{"formula": "Sc3Se2S2", "sg": "R-3m", "case": "spin-orbit: if heavy", "xc": "r2SCAN", "r2SCAN square-wire resistivity ρ (w = 8 nm, T = 300 K, any SOC correction included) [μΩ cm]": 85.7}
{"formula": "Y2Ni3Si5", "sg": "Ibam", "xc": "r2SCAN", "r2SCAN square-wire resistivity ρ (w = 8 nm, T = 300 K, any SOC correction included) [μΩ cm]": 37.0, "r2SCAN Drude scattering time τ of electrons at 300 K, including any SOC correction [fs]": 18.6, "Ziman resistivity ρe-ph at T = 77 K (r²SCAN plus SOC correction, if any) [μΩ cm]": 2.50, "plasma frequency (r2SCAN, with any SOC correction) [eV]": 3.37, "r2SCAN phonon-limited temperature coefficient of resistivity α at 300 K with any correction for spin-orbit coupling [% per K]": 0.398, "maximum-to-minimum directional resistivity ratio": 1.85}
{"formula": "ScGa2S4", "sg": "R-3m", "xc": "r2SCAN", "r2SCAN square-wire resistivity ρ (w = 8 nm, T = 300 K, any SOC correction included) [μΩ cm]": 103.0, "r2SCAN Drude scattering time τ of electrons at 300 K, including any SOC correction [fs]": 6.9, "ρph(77 K) from Ziman's resistivity formula [μΩ cm]": 17.29, "plasma frequency (r2SCAN, with any SOC correction) [eV]": 2.43, "r2SCAN phonon-limited temperature coefficient of resistivity α at 300 K with any correction for spin-orbit coupling [% per K]": 0.374, "resistivity anisotropy ρ_max/ρ_min (r2SCAN, with any spin-orbit correction)": 9.49}
{"formula": "Nd2Ni2Rh", "sg": "Cmce", "xc": "r2SCAN", "r2SCAN square-wire resistivity ρ (w = 8 nm, T = 300 K, any SOC correction included) [μΩ cm]": 46.5, "Drude transport lifetime τtr at T = 300 K [fs]": 11.3, "Ziman resistivity ρe-ph at T = 77 K (r²SCAN plus SOC correction, if any) [μΩ cm]": 11.75, "intraband plasma energy at the r2SCAN level [eV]": 2.69, "r2SCAN phonon-limited temperature coefficient of resistivity α at 300 K with any correction for spin-orbit coupling [% per K]": 0.348, "resistivity anisotropy ρ_max/ρ_min (r2SCAN, with any spin-orbit correction)": 4.89}
{"formula": "BaNb7O9", "sg": "P4/mmm", "xc": "r2SCAN", "r2SCAN square-wire resistivity ρ (w = 8 nm, T = 300 K, any SOC correction included) [μΩ cm]": 47.3, "r2SCAN Drude scattering time τ of electrons at 300 K, including any SOC correction [fs]": 15.8, "Ziman resistivity ρe-ph at T = 77 K (r²SCAN plus SOC correction, if any) [μΩ cm]": 3.21, "plasma frequency (r2SCAN, with any SOC correction) [eV]": 2.96, "relative temperature coefficient of the electron-phonon resistivity, d(ln ρ)/dT, at 300 K [% per K]": 0.413, "resistivity anisotropy ρ_max/ρ_min (r2SCAN, with any spin-orbit correction)": 4.08}
{"formula": "Zr3GeO", "sg": "Cmcm", "xc": "r2SCAN", "r2SCAN square-wire resistivity ρ (w = 8 nm, T = 300 K, any SOC correction included) [μΩ cm]": 47.8, "r2SCAN Drude scattering time τ of electrons at 300 K, including any SOC correction [fs]": 13.0, "Ziman resistivity ρe-ph at T = 77 K (r²SCAN plus SOC correction, if any) [μΩ cm]": 4.98, "plasma frequency (r2SCAN, with any SOC correction) [eV]": 3.01, "r2SCAN phonon-limited temperature coefficient of resistivity α at 300 K with any correction for spin-orbit coupling [% per K]": 0.388, "resistivity anisotropy ρ_max/ρ_min (r2SCAN, with any spin-orbit correction)": 3.14}
{"formula": "NbCoSi", "sg": "Pnma", "xc": "r2SCAN", "r2SCAN square-wire resistivity ρ (w = 8 nm, T = 300 K, any SOC correction included) [μΩ cm]": 78.5, "r2SCAN Drude scattering time τ of electrons at 300 K, including any SOC correction [fs]": 38.8, "Ziman resistivity ρe-ph at T = 77 K (r²SCAN plus SOC correction, if any) [μΩ cm]": 4.44, "plasma frequency (r2SCAN, with any SOC correction) [eV]": 1.63, "r2SCAN phonon-limited temperature coefficient of resistivity α at 300 K with any correction for spin-orbit coupling [% per K]": 0.402, "maximum-to-minimum directional resistivity ratio": 1.99}
{"formula": "Sc3As2Se", "sg": "Immm", "xc": "r2SCAN", "r2SCAN square-wire resistivity ρ (w = 8 nm, T = 300 K, any SOC correction included) [μΩ cm]": 29.9, "r2SCAN Drude scattering time τ of electrons at 300 K, including any SOC correction [fs]": 17.0, "Ziman resistivity ρe-ph at T = 77 K (r²SCAN plus SOC correction, if any) [μΩ cm]": 1.80, "plasma frequency (r2SCAN, with any SOC correction) [eV]": 4.13, "r2SCAN phonon-limited temperature coefficient of resistivity α at 300 K with any correction for spin-orbit coupling [% per K]": 0.383, "resistivity anisotropy ρ_max/ρ_min (r2SCAN, with any spin-orbit correction)": 1.07}
{"formula": "antiperovskite Nd3InN", "xc": "r2SCAN", "r2SCAN square-wire resistivity ρ (w = 8 nm, T = 300 K, any SOC correction included) [μΩ cm]": 53.9, "r2SCAN Drude scattering time τ of electrons at 300 K, including any SOC correction [fs]": 15.3, "Ziman resistivity ρe-ph at T = 77 K (r²SCAN plus SOC correction, if any) [μΩ cm]": 5.18, "plasma frequency (r2SCAN, with any SOC correction) [eV]": 3.20, "r2SCAN phonon-limited temperature coefficient of resistivity α at 300 K with any correction for spin-orbit coupling [% per K]": 0.373, "resistivity anisotropy ρ_max/ρ_min (r2SCAN, with any spin-orbit correction)": 1.00}
{"formula": "YZr2N3", "sg": "I4/mmm", "xc": "r2SCAN", "r2SCAN square-wire resistivity ρ (w = 8 nm, T = 300 K, any SOC correction included) [μΩ cm]": 32.3, "r2SCAN Drude scattering time τ of electrons at 300 K, including any SOC correction [fs]": 5.5, "ρph(77 K) from Ziman's resistivity formula [μΩ cm]": 2.18, "plasma frequency (r2SCAN, with any SOC correction) [eV]": 6.29, "r2SCAN phonon-limited temperature coefficient of resistivity α at 300 K with any correction for spin-orbit coupling [% per K]": 0.421, "resistivity anisotropy ρ_max/ρ_min (r2SCAN, with any spin-orbit correction)": 1.26}
{"formula": "ScMg2Rh3", "sg": "P-3m1", "xc": "r2SCAN", "r2SCAN square-wire resistivity ρ (w = 8 nm, T = 300 K, any SOC correction included) [μΩ cm]": 17.7, "r2SCAN Drude scattering time τ of electrons at 300 K, including any SOC correction [fs]": 31.4, "Ziman resistivity ρe-ph at T = 77 K (r²SCAN plus SOC correction, if any) [μΩ cm]": 0.66, "plasma frequency (r2SCAN, with any SOC correction) [eV]": 6.04, "r2SCAN phonon-limited temperature coefficient of resistivity α at 300 K with any correction for spin-orbit coupling [% per K]": 0.364, "maximum-to-minimum directional resistivity ratio": 1.05}
{"formula": "CaZn10Al2", "sg": "Fmmm", "xc": "r2SCAN", "r2SCAN square-wire resistivity ρ (w = 8 nm, T = 300 K, any SOC correction included) [μΩ cm]": 23.8, "r2SCAN Drude scattering time τ of electrons at 300 K, including any SOC correction [fs]": 9.7, "Ziman resistivity ρe-ph at T = 77 K (r²SCAN plus SOC correction, if any) [μΩ cm]": 3.17, "plasma frequency (r2SCAN, with any SOC correction) [eV]": 5.49, "r2SCAN phonon-limited temperature coefficient of resistivity α at 300 K with any correction for spin-orbit coupling [% per K]": 0.354, "resistivity anisotropy ρ_max/ρ_min (r2SCAN, with any spin-orbit correction)": 1.64}
{"formula": "ZrNb2C3", "sg": "Immm", "xc": "r2SCAN", "r2SCAN square-wire resistivity ρ (w = 8 nm, T = 300 K, any SOC correction included) [μΩ cm]": 31.9, "r2SCAN Drude scattering time τ of electrons at 300 K, including any SOC correction [fs]": 5.3, "Ziman resistivity ρe-ph at T = 77 K (r²SCAN plus SOC correction, if any) [μΩ cm]": 2.79, "plasma frequency (r2SCAN, with any SOC correction) [eV]": 6.11, "r2SCAN phonon-limited temperature coefficient of resistivity α at 300 K with any correction for spin-orbit coupling [% per K]": 0.424, "resistivity anisotropy ρ_max/ρ_min (r2SCAN, with any spin-orbit correction)": 1.21}
{"formula": "Sc5BSe4", "sg": "R-3m", "case": "spin-orbit: if heavy", "xc": "r2SCAN", "r2SCAN square-wire resistivity ρ (w = 8 nm, T = 300 K, any SOC correction included) [μΩ cm]": 99.9}
{"formula": "Zr2NiGa3", "sg": "Cm", "xc": "r2SCAN", "r2SCAN square-wire resistivity ρ (w = 8 nm, T = 300 K, any SOC correction included) [μΩ cm]": 56.4, "r2SCAN Drude scattering time τ of electrons at 300 K, including any SOC correction [fs]": 10.9, "Ziman resistivity ρe-ph at T = 77 K (r²SCAN plus SOC correction, if any) [μΩ cm]": 6.79, "plasma frequency (r2SCAN, with any SOC correction) [eV]": 3.29, "r2SCAN phonon-limited temperature coefficient of resistivity α at 300 K with any correction for spin-orbit coupling [% per K]": 0.358, "maximum-to-minimum directional resistivity ratio": 1.74}
{"formula": "La2ZnO2", "sg": "I4/mmm", "xc": "r2SCAN", "r2SCAN square-wire resistivity ρ (w = 8 nm, T = 300 K, any SOC correction included) [μΩ cm]": 55.6, "r2SCAN Drude scattering time τ of electrons at 300 K, including any SOC correction [fs]": 6.3, "Ziman resistivity ρe-ph at T = 77 K (r²SCAN plus SOC correction, if any) [μΩ cm]": 13.06, "plasma frequency (r2SCAN, with any SOC correction) [eV]": 3.45, "relative temperature coefficient of the electron-phonon resistivity, d(ln ρ)/dT, at 300 K [% per K]": 0.355, "resistivity anisotropy ρ_max/ρ_min (r2SCAN, with any spin-orbit correction)": 5.06}
{"formula": "Zr3Nb2Ge3", "sg": "P63/mcm", "xc": "r2SCAN", "r2SCAN square-wire resistivity ρ (w = 8 nm, T = 300 K, any SOC correction included) [μΩ cm]": 40.8, "r2SCAN Drude scattering time τ of electrons at 300 K, including any SOC correction [fs]": 10.8, "Ziman resistivity ρe-ph at T = 77 K (r²SCAN plus SOC correction, if any) [μΩ cm]": 9.09, "plasma frequency (r2SCAN, with any SOC correction) [eV]": 2.71, "relative temperature coefficient of the electron-phonon resistivity, d(ln ρ)/dT, at 300 K [% per K]": 0.366, "resistivity anisotropy ρ_max/ρ_min (r2SCAN, with any spin-orbit correction)": 3.31}
{"formula": "InZr4N3", "sg": "P63/mmc", "xc": "r2SCAN", "r2SCAN square-wire resistivity ρ (w = 8 nm, T = 300 K, any SOC correction included) [μΩ cm]": 89.1, "r2SCAN Drude scattering time τ of electrons at 300 K, including any SOC correction [fs]": 13.0, "Ziman resistivity ρe-ph at T = 77 K (r²SCAN plus SOC correction, if any) [μΩ cm]": 5.94, "plasma frequency (r2SCAN, with any SOC correction) [eV]": 2.47, "relative temperature coefficient of the electron-phonon resistivity, d(ln ρ)/dT, at 300 K [% per K]": 0.429, "resistivity anisotropy ρ_max/ρ_min (r2SCAN, with any spin-orbit correction)": 1.04}
{"formula": "Zr4Cu3", "sg": "I4/mmm", "xc": "r2SCAN", "r2SCAN square-wire resistivity ρ (w = 8 nm, T = 300 K, any SOC correction included) [μΩ cm]": 46.0, "r2SCAN Drude scattering time τ of electrons at 300 K, including any SOC correction [fs]": 7.9, "Ziman resistivity ρe-ph at T = 77 K (r²SCAN plus SOC correction, if any) [μΩ cm]": 7.48, "plasma frequency (r2SCAN, with any SOC correction) [eV]": 3.92, "r2SCAN phonon-limited temperature coefficient of resistivity α at 300 K with any correction for spin-orbit coupling [% per K]": 0.352, "resistivity anisotropy ρ_max/ρ_min (r2SCAN, with any spin-orbit correction)": 1.73}
{"formula": "DyNi3Be2", "sg": "P6/mmm", "case": "spin-orbit: if heavy", "xc": "r2SCAN", "r2SCAN square-wire resistivity ρ (w = 8 nm, T = 300 K, any SOC correction included) [μΩ cm]": 10.0}
{"formula": "Y3InN", "sg": "Pm-3m", "xc": "r2SCAN", "r2SCAN square-wire resistivity ρ (w = 8 nm, T = 300 K, any SOC correction included) [μΩ cm]": 53.5, "r2SCAN Drude scattering time τ of electrons at 300 K, including any SOC correction [fs]": 20.0, "Ziman resistivity ρe-ph at T = 77 K (r²SCAN plus SOC correction, if any) [μΩ cm]": 3.19, "plasma frequency (r2SCAN, with any SOC correction) [eV]": 3.14, "r2SCAN phonon-limited temperature coefficient of resistivity α at 300 K with any correction for spin-orbit coupling [% per K]": 0.388, "resistivity anisotropy ρ_max/ρ_min (r2SCAN, with any spin-orbit correction)": 1.00}
{"formula": "Ba2Nb5O9", "sg": "P4/mmm", "xc": "r2SCAN", "r2SCAN square-wire resistivity ρ (w = 8 nm, T = 300 K, any SOC correction included) [μΩ cm]": 39.4, "Drude transport lifetime τtr at T = 300 K [fs]": 21.7, "Ziman resistivity ρe-ph at T = 77 K (r²SCAN plus SOC correction, if any) [μΩ cm]": 1.65, "intraband plasma energy at the r2SCAN level [eV]": 3.08, "r2SCAN phonon-limited temperature coefficient of resistivity α at 300 K with any correction for spin-orbit coupling [% per K]": 0.451, "resistivity anisotropy ρ_max/ρ_min (r2SCAN, with any spin-orbit correction)": 6.37}
{"formula": "Nb7B4C4", "sg": "Immm", "xc": "r2SCAN", "r2SCAN square-wire resistivity ρ (w = 8 nm, T = 300 K, any SOC correction included) [μΩ cm]": 37.4, "r2SCAN Drude scattering time τ of electrons at 300 K, including any SOC correction [fs]": 12.0, "Ziman resistivity ρe-ph at T = 77 K (r²SCAN plus SOC correction, if any) [μΩ cm]": 2.92, "plasma frequency (r2SCAN, with any SOC correction) [eV]": 3.83, "r2SCAN phonon-limited temperature coefficient of resistivity α at 300 K with any correction for spin-orbit coupling [% per K]": 0.421, "resistivity anisotropy ρ_max/ρ_min (r2SCAN, with any spin-orbit correction)": 3.24}
{"formula": "Nb2As3", "sg": "C2/m", "case": "spin-orbit: if heavy", "xc": "r2SCAN", "r2SCAN square-wire resistivity ρ (w = 8 nm, T = 300 K, any SOC correction included) [μΩ cm]": 81.4}